PBEsol predicts that Si substituting for P (site 3 of 4) in TaNb2AsP2 [Cm] (1 in 12) has a calculated gap between the highest occupied and lowest unoccupied levels of 0.000 eV.
r2SCAN gives CuPt-type InGaAs2 (under +0.8% of biaxial strain in the (0001) plane ({111} on the underlying cubic axes)) a calculated gap between the highest occupied and lowest unoccupied levels of 0.000 eV.
AM05 gives SnSiGe2 [P-4m2] a calculated gap between the highest occupied and lowest unoccupied levels of 0.027 eV.
LDA gives Bi substituting for Se (site 3 of 4) in Sn3S2Se4 [P3m1] (25% Bi) a calculated gap between the highest occupied and lowest unoccupied levels of 0.000 eV.